Calculations on MoCl5 adsorbed on a full inhibitor layer of (3-aminopropyl)triethoxysilane (bound by APTES + H* → SiC7H18NO2* + C2H6O; 1.4 per nm²) on amorphous SiO2 surface with an OH density of 4.1 nm⁻² (1.45 nm² cell) with transition-state theory on rev-vdW-DF2//r2SCAN+rVV10 (remark: not checked against measurements; one patch of a glass that a learned potential made; the slab has a lower form; with estimated vibrations) yield a Arrhenius activation energy of molecular desorption (400 °C) of 0.47 eV, a log10 of the rate constant of molecular desorption in s⁻¹ (250 °C) of 12.0 and a log10 of the rate constant of molecular desorption in s⁻¹ (400 °C) of 13.0.